DFT results

| Compound | Space group | Functional | E_f [eV per atom] |
|---|---|---|---|
| SrPrMn2O5F | P21 | DFT-r2SCAN | -2.9 |
| YCr2As3 | P63/mmc | r2SCAN+rVV10 | -0.8 |
| Ti3Cr3GaGe2 | P-6 | DFT-r2SCAN | -0.4 |
| TiTa3N6 | C2/m | DFT-r2SCAN | -1.2 |
| KLiMn5Cu2As5 | P-4m2 | DFT-r2SCAN | -0.5 |
| Ru4Si3 | Pnma | DFT-r2SCAN | -0.6 |
| NdPd3H4 | P-421m | r2SCAN+rVV10 | -0.4 |
| Ta3Pt4C | P4mm | DFT-r2SCAN | -0.7 |